InPaO$_4$ (R$\bar{3}$m); r2SCAN; theoretical VBM–CBM gap 3.32 eV
CaPd$_2$Si$_2$ (I4/mmm), (112)-oriented surface; r2SCAN; E$_{vac}$ − E$_F$ 4.15 eV